Calculated properties

We ran r²SCAN+U on Ba4Mn3PuO12 (space group C2/m) and found that its 5p-projected electron count per Ba site in the occupied bands is 5.9, its centre of gravity of the occupied Ba 5p states with respect to the top of the valence band is -11.56 eV, its 3d-projected electron count per Mn site in the occupied bands is 4.8, its centre of gravity of the occupied Mn 3d states with respect to the top of the valence band is -4.35 eV, its 6d-projected electron count per Pu site in the occupied bands is 1.7 and its centre of gravity of the occupied Pu 6d states with respect to the top of the valence band is -3.72 eV.

When Rb4LiNp3O12 (space group I4/mmm) is calculated with r²SCAN+U, the 4p-projected electron count per Rb site in the occupied bands is 5.9, the centre of gravity of the occupied Rb 4p states with respect to the top of the valence band is -8.68 eV, the 6d-projected electron count per Np site in the occupied bands is 1.7, the centre of gravity of the occupied Np 6d states with respect to the top of the valence band is -3.02 eV, the 5f-projected electron count per Np site in the occupied bands is 3.6 and the centre of gravity of the occupied Np 5f states with respect to the top of the valence band is -1.50 eV.